compound & symmetry & functional & theoretical direct band gap [eV] & crystal density [g cm⁻³] & energy above the convex hull of competing phases [meV/atom] & lab value \\
\hline
Si2Te3 (silicon telluride) & C2 & HSE06+D3 & 1.74 & 4.87 & 11 & Si2Te3 (hexagonal, P-31c): band gap = 1.89 eV, density = 4.53 g/cm³ (X-ray) \\